DFT results

In2AlN3 [P3m1] by DFT-PBE → CBM effective mass 0.07 mₑ
AuTe₂Cl [Cmcm, #63], under an applied pressure of 1.5 GPa by DFT-PBE → calculated band gap Eg 0.0 eV